{"compound": "ordered GeTe₀.₇₅Se₀.₂₅", "system": "isolated sheet", "method": "PW91", "remark": "doubtful: it includes the strain energy of another functional's geometry", "ΔE_mix vs. isostructural 2D GeSe and 2D GeTe [meV per atom]": 7.515}